First-principles data

We ran PET-OMAD-S (machine-learned potential) on Ba₂HgP₂ in Cmc2₁ (remark: without LO-TO splitting) and found that its top zone-centre optical mode is 234 cm^-1. When MnV₄ in R3̄m is calculated with MACE-MPA-0 (machine-learned potential) (remark: without LO-TO splitting), the top zone-centre optical mode is 279 cm^-1. When L12 AuPd₃ is calculated with MACE-MPA-0 (machine-learned potential) (remark: without LO-TO splitting), the top zone-centre optical mode is 183 cm^-1. We ran MACE-MPA-0 (machine-learned potential) on MgSnBi2 in Pmmn (remark: without LO-TO splitting) and found that its top zone-centre optical mode is 172 cm^-1. We ran MACE-MPA-0 (machine-learned potential) on Co₄MoPt in F4̄3m (remark: without LO-TO splitting) and found that its top zone-centre optical mode is 252 cm^-1. We ran MACE-MPA-0 (machine-learned potential) on NaTbO2 in R-3m (remark: without LO-TO splitting) and found that its top zone-centre optical mode is 458 cm^-1. We ran PET-OMAD-S (machine-learned potential) on Lu4SnTe4 in C2/m (remark: without LO-TO splitting) and found that its top zone-centre optical mode is 149 cm^-1. We ran MACE-MPA-0 (machine-learned potential) on Gd₂NiZn₃ in Pmm2 (remark: without LO-TO splitting) and found that its top zone-centre optical mode is 177 cm^-1.